Compound  Space group  Case  Theory  Remark  Result  experiment
tetradymite-type Te2Bi2Se  R-3m  -  rev-vdW-DF2  -  formation enthalpy -0.30 eV per atom  formation enthalpy -112 kJ/mol
Ti4SiGe3  Cm  cell parameters taken from Sn4SiGe3  TASK  -  net magnetic moment μ 0.48 μ_B/atom  -
YCuSTe  R-3m  -  r2SCAN+D3(BJ)  -  atomic volume 23.2 A^3/atom  -
BaMg2S3  P-3m1  -  PBEsol+D3(BJ)  -  harmonic average of the effective mass of holes over crystal directions 0.415 m0  -
HgCdZnAsI3  Pm  -  GGA-PBEsol  -  calculated E_g 0.72 eV  -
AgLuMg2  F-43m  -  GGA-PBEsol  without LO-TO splitting  highest optical phonon frequency at Γ 255 cm⁻¹  -
MoO2  P42/mnm  on the lattice of VO2  LDA+U  -  electronic DOS in a window of about ±0.2 eV centered on the Fermi energy 0.550 states/eV per atom  -
Hg5SSe4  I-4  -  Stillinger-Weber (force field)  -  G_VRH 19.76 GPa; E_VRH 52.90 GPa; c11 77.62 GPa; c12 41.37 GPa; c13 44.65 GPa; c33 74.35 GPa  -